aqueous-phase oxidation of SiH(SiH3)F-SiH3 (a model cluster for silicon) by HO2⁻ at the Si-Si bond, 3 further explicit waters, etchant at 1 mol/L, multistep oxidation | r²SCAN-D4/SMD//B3LYP-D4 (remark: this method missed its lab check; the change with temperature is unreliable; rough, as its top isn't a saddle) | log10(k_Eyring/s⁻¹) per bond at 80 °C with 1 mol/L etchant 8.3
reaction of the silicon oxynitride model cluster SiF3-OSi(NH2)3 with HF and H3O⁺ in water to break the Si–O bond, 3 further explicit waters, etchant at 1 mol/L, its parts already together, associative path | PBE0-D3(BJ)/SMD//B3LYP-D4 (remark: this method missed its lab check; the change with temperature is unreliable) | log10 of the Eyring rate constant per bond (s⁻¹) at 80 °C and 1 M preassociated etchant 7.0
neutral Si–Ge bond hydrolysis in SiH2F–GeH3 (SiGe cluster model) in water, 3 further explicit waters, in pure water, associative path | DLPNO-CCSD(T)/CBS//B3LYP-D4 plus ωB97M-V/SMD solvation (remark: this method missed its lab check; the change with temperature is unreliable; ωB97M-V's barriers for Ge and SiGe are far above those from measured etch rates) | log10 of the Eyring rate constant per bond (s⁻¹) in pure water at 80 °C -1.0 | log10 of the Eyring rate constant per bond (s⁻¹) in pure water at 160 °C -0.1
aqueous cleavage of the Si-O bond of Si(OH)3-OCH3 (a cluster model of deposited SiO2) by HF with H3O⁺, 3 further explicit waters, etchant at 1 mol/L, its parts already together, associative path | PBE0-D3(BJ)/SMD//B3LYP-D4 (remark: this method missed its lab check; the change with temperature is unreliable) | log10 of the Eyring rate constant per bond (s⁻¹) at 80 °C and 1 M preassociated etchant 2.5
the aqueous cleavage of the Sn-O bond of Sn(OH)3-OSn(OH)3 (a cluster model of SnO2) by HCl, 3 further explicit waters, etchant at 1 mol/L, its parts already together, a path on which the metal first binds the new group | ωB97M-V/C-PCM//B3LYP-D4 (remark: this method missed its lab check; the change with temperature is unreliable; the metal has fewer neighbors than in many solids, so may react far more easily than its film; the metal may hold too few waters; ωB97M-V's barriers on metals are below measured ones; forms with a further bridge, which can be much lower, were left out) | log10 of the Eyring rate constant per bond (s⁻¹) at 80 °C and 1 M preassociated etchant 6.4
aqueous cleavage of the Ge-O bond of GeH2(GeH3)-OH (a cluster model of germanium) by HF2⁻, 3 further explicit waters, etchant at 1 mol/L, associative path | LC-ωPBE-D3(BJ)/SMD//B3LYP-D4 (remark: this method missed its lab check; the change with temperature is unreliable; rough, as its top isn't a saddle) | log10(k_Eyring/s⁻¹) per bond at 80 °C with 1 mol/L etchant 3.3
the aqueous cleavage of the Si-H bond of Si(GeH3)F2-H (a cluster model of SiGe) by water, 3 further explicit waters, in pure water, associative path | PBE0-D3(BJ)/SMD//B3LYP-D4 (remark: this method missed its lab check; the change with temperature is unreliable) | log10 of the Eyring rate constant per bond (s⁻¹) in pure water at 80 °C 3.2 | log10 of the Eyring rate constant per bond (s⁻¹) in pure water at 160 °C 3.6
the aqueous cleavage of the Ge-Ge bond of Ge(GeH3)F2-GeH3 (a cluster model of germanium) by OH⁻, 3 further explicit waters, etchant at 1 mol/L, associative path | r²SCAN-D4/SMD//B3LYP-D4 (remark: this method missed its lab check; the change with temperature is unreliable; ωB97M-V's barriers for Ge and SiGe are far above those from measured etch rates) | log10(k_Eyring/s⁻¹) per bond at 80 °C with 1 mol/L etchant -1.2
aqueous cleavage of the Si-F bond of Si(OSiH3)(OH)2-F (a cluster model of fluorinated SiO2) by water, 3 further explicit waters, in pure water, associative path | ωB97M-V/C-PCM//B3LYP-D4 (remark: this method missed its lab check; the change with temperature is unreliable) | log10 of the Eyring rate constant per bond (s⁻¹) in pure water at 80 °C -0.2 | log10 of the Eyring rate constant per bond (s⁻¹) in pure water at 160 °C 0.5
aqueous cleavage of the Ge-F bond of Ge(OH)3-F by H2O2 (keeping its O-O bond), 3 further explicit waters, etchant at 1 mol/L, associative path | r²SCAN-D4/SMD//B3LYP-D4 (remark: this method missed its lab check; the change with temperature is unreliable) | log10(k_Eyring/s⁻¹) per bond at 80 °C with 1 mol/L etchant 5.6
reaction of the SiO2 model cluster Si(OSiH3)(OH)2-OSiH3 with two molecules of HF in water that breaks the Si–O bond, 3 further explicit waters, etchant at 1 mol/L, its parts already together, associative path | ωB97M-V/C-PCM//B3LYP-D4 (remark: this method missed its lab check; the change with temperature is unreliable) | log10 of the Eyring rate constant per bond (s⁻¹) at 80 °C and 1 M preassociated etchant 0.7
oxidation of the Si–H bond in the SiGe cluster model Si(GeH3)(OH)2–H by HO2⁻ in water, 3 further explicit waters, etchant at 1 mol/L, multistep oxidation | r²SCAN-D4/SMD//B3LYP-D4 (remark: this method missed its lab check; the change with temperature is unreliable) | log10(k_Eyring/s⁻¹) per bond at 80 °C with 1 mol/L etchant 7.9
hydrolytic ring opening of the silicon nitride model cluster Si(OH)2NH(SiH2NH)2 at the Si–N bond of Si(OH)2-NH with H3PO4 assistance in aqueous solution, 3 further explicit waters, etchant at 1 mol/L, associative path | ωB97M-V/C-PCM//B3LYP-D4 (remark: this method missed its lab check; the change with temperature is unreliable; ωB97M-V's Si-N barriers are far below those from measured etch rates) | log10(k_Eyring/s⁻¹) per bond at 80 °C with 1 mol/L etchant 3.9 | log10(k_Eyring/s⁻¹) per bond at 160 °C with 1 mol/L etchant 3.8
aqueous cleavage of the Si-N bond of Si(NH2)3-N(SiH3)2 (a cluster model of silicon nitride) by NH2OH (by its O), 3 further explicit waters, etchant at 1 mol/L, associative path | LC-ωPBE-D3(BJ)/SMD//B3LYP-D4 (remark: this method missed its lab check; the change with temperature is unreliable; ωB97M-V's Si-N barriers are far below those from measured etch rates) | log10(k_Eyring/s⁻¹) per bond at 80 °C with 1 mol/L etchant 1.1
aqueous oxidation of the Si-As bond of SiH2(OH)-AsH2 (a cluster model of arsenic-doped silicon) by H2O2, 3 further explicit waters, etchant at 1 mol/L, multistep oxidation | DLPNO-CCSD(T)/CBS//B3LYP-D4 plus ωB97M-V/SMD solvation (remark: this method missed its lab check; the change with temperature is unreliable) | log10(k_Eyring/s⁻¹) per bond at 80 °C with 1 mol/L etchant -4.2
H3PO4-mediated V–O bond scission in the V2O5 model cluster VO(OH)2-OVO(OH)2 in water, 3 further explicit waters, etchant at 1 mol/L, a path on which the metal first binds the new group | ωB97M-V/C-PCM//B3LYP-D4 (remark: this method missed its lab check; the change with temperature is unreliable; the metal has fewer neighbors than in many solids, so may react far more easily than its film; the metal may hold too few waters; ωB97M-V's barriers on metals are below measured ones; forms with a further bridge, which can be much lower, were left out) | log10(k_Eyring/s⁻¹) per bond at 80 °C with 1 mol/L etchant 3.0 | log10(k_Eyring/s⁻¹) per bond at 160 °C with 1 mol/L etchant 2.6
Ge–Si bond-breaking step for Ge(OSiH3)(SiH3)2-SiH3 + OH⁻ in aqueous solution (cluster model of the SiGe underlying the native oxide), 3 further explicit waters, etchant at 1 mol/L, associative path | ωB97M-V/C-PCM//B3LYP-D4 (remark: this method missed its lab check; the change with temperature is unreliable; rough, as its top isn't a saddle; ωB97M-V's barriers for Ge and SiGe are far above those from measured etch rates) | log10(k_Eyring/s⁻¹) per bond at 80 °C with 1 mol/L etchant -2.8
aqueous-phase Si–C bond cleavage by H2O in a Si(OH)3-CH3 cluster model of low-k organosilicate glass, 3 further explicit waters, in pure water, associative path | ωB97M-V/C-PCM//B3LYP-D4 (remark: this method missed its lab check; the change with temperature is unreliable) | log10 of the Eyring rate constant per bond (s⁻¹) in pure water at 80 °C -20.4 | log10 of the Eyring rate constant per bond (s⁻¹) in pure water at 160 °C -16.0
HF-induced scission of the Si–O linkage of Si(OH)3-OH in the aqueous phase, 3 further explicit waters, etchant at 1 mol/L, associative path | r²SCAN-D4/SMD//B3LYP-D4 (remark: this method missed its lab check; the change with temperature is unreliable) | log10(k_Eyring/s⁻¹) per bond at 80 °C with 1 mol/L etchant 2.8
the aqueous cleavage of the Si-O bond of Si(OSiH3)3-OSiH3 (a cluster model of SiO2) by water, 3 further explicit waters, in pure water, associative path | PBE0-D3(BJ)/SMD//B3LYP-D4 (remark: this method missed its lab check; the change with temperature is unreliable) | log10 of the Eyring rate constant per bond (s⁻¹) in pure water at 80 °C -1.8 | log10 of the Eyring rate constant per bond (s⁻¹) in pure water at 160 °C -1.1
aqueous Si-Cl scission on post-halogen-etch Si (SiH(SiH3)2-Cl cluster) with F⁻ as the attacking species, 3 further explicit waters, etchant at 1 mol/L, associative path | DLPNO-CCSD(T)/CBS//B3LYP-D4 plus ωB97M-V/SMD solvation (remark: this method missed its lab check; the change with temperature is unreliable; rough, as its top isn't a saddle) | log10(k_Eyring/s⁻¹) per bond at 80 °C with 1 mol/L etchant 6.1
aqueous cleavage of the Si-O bond of Si(OH)2(O⁻)-OSiH3 (a cluster model of SiO2 in an alkali) by HF with H3O⁺, 3 further explicit waters, etchant at 1 mol/L, its parts already together, associative path | PBE0-D3(BJ)/SMD//B3LYP-D4 (remark: this method missed its lab check; the change with temperature is unreliable) | log10 of the Eyring rate constant per bond (s⁻¹) at 80 °C and 1 M preassociated etchant 7.0
acid hydrolysis of the Zr–N bond by aqueous H3O⁺ in the Zr(OH)3-NHZr(OH)3 cluster model of an oxidized zirconium nitride surface, 3 further explicit waters, etchant at 1 mol/L, hydrolysis | LC-ωPBE-D3(BJ)/SMD//B3LYP-D4 (remark: this method missed its lab check; the change with temperature is unreliable; rough, as its top isn't a saddle; the metal has fewer neighbors than in many solids, so may react far more easily than its film; the metal may hold too few waters; ωB97M-V's barriers on metals are below measured ones; forms with a further bridge, which can be much lower, were left out) | log10(k_Eyring/s⁻¹) per bond at 80 °C with 1 mol/L etchant 4.9 | log10(k_Eyring/s⁻¹) per bond at 160 °C with 1 mol/L etchant 6.5
aqueous cleavage of the Si-H bond of SiH(SiH3)2-H (a cluster model of silicon) by HF with HCl, 3 further explicit waters, etchant at 1 mol/L, its parts already together, direct path with no adduct | DLPNO-CCSD(T)/CBS//B3LYP-D4 plus ωB97M-V/SMD solvation (remark: this method missed its lab check; the change with temperature is unreliable) | log10 of the Eyring rate constant per bond (s⁻¹) at 80 °C and 1 M preassociated etchant -4.2